Within r2SCAN, of the electrons alone, at long wavelengths, LiHoMgWN4 [Pc] is found to have a Δn of 0.127 and a RI of 2.289.
Within r2SCAN meta-GGA, tetragonal Al2ZnCu12GeS16 [I-42m, #121] is found to have a net magnetic moment μ of 0.0 Bohr magnetons per atom.
Within HSE06 hybrid DFT, tetragonal TiPbO3 [P4mm, #99] is found to have a static dielectric constant of 30. As measured, it has a static permittivity of 190 (298 K).
monoclinic NbTmO4 was studied in r2SCAN meta-GGA, where its volume per atom equals 12 Å³/atom.